First-principles data

Crystal  Symmetry  Case  Functional  Remark  Result
SnTaTi2  P4_2/mmc  biaxially strained by +1% in the (001) plane  r2SCAN+SOC  -  mean density of states in a window of roughly ±0.2 eV centred on E_F 1.533 states/eV per atom; strain energy per atom 3.184 meV per atom; mean in-plane normal stress in the tension-positive convention 2.641 GPa
Tl3Pt2  P-3m1  -  PET-OMat-S (machine-learned potential)  -  ΔE_f -0.03 eV/atom
FeCaSrN2  C2/m  -0.75% uniaxial strain parallel to [100]  HSE06  -  net magnetic moment μ 0.00 Bohr magnetons per atom
Co2Pd3RuSi3  Amm2  -  PET-OMat-S (machine-learned potential)  -  K_0 190 GPa
cubic double perovskite TaPb2ScO6  -  under 3 GPa pressure  PET-MAD-S 1.6 (machine-learned potential)  -  cell volume per atom 13.2 A^3/atom
Ni2PtCo6  P-3m1  -  PET-OMat-S (machine-learned potential)  -  K_0 178 GPa
YMnCuAs2  I-4m2  on the lattice of YMnCuP2  r2SCAN  doubtful: it relaxed to a cell whose proportions differ from the given one's by over 8%  net magnetic moment μ 0.70 Bohr magnetons per atom
CS2  Cmce  under 0.5 GPa pressure  r2SCAN+D3(BJ)  -  calculated E_g (direct) 3.081 eV
BaRhSi  P213  -3% biaxial strain in the (110) plane  r2SCAN  -  cell volume per atom 23.9 A^3/atom
Mn5SeTe4  I-4m2  spins alternating (110) planes  PBEsol  -  net magnetic moment μ 0.00 Bohr magnetons per atom
C4F6  R-3m  biaxially strained by +2% in the (0001) plane  HSE06+D3  -  cell volume per atom 14.5 A^3/atom
MnPd2Ga  I4/mmm  -  MACE-MPA-0 (machine-learned potential)  -  lowest zone-centre optic mode frequency (negative when imaginary) 102.2 1/cm